DFT results

With r2SCAN+rVV10, we obtain for a surface Ge atom (bonded to Si and Ge, and to Mo of the adsorbate; 0.5 Å below the adsorbate-free surface's top heavy atom) beside reacted MoO2Cl2 (split into ClMoO2 (on Ge and Si) and Cl (on Si)) on clean p(2×2)-reconstructed Si0.5Ge0.5(100) surface with asymmetric dimers (coverage 0.82 per nm²) (remark: one random arrangement of the alloy; other products may be lower) a length of the Ge–Si bond of 2.41 Å, an interatomic distance between bonded Ge atoms of 2.44 Å and a surface–adsorbate Ge–Mo bond length of 2.45 Å.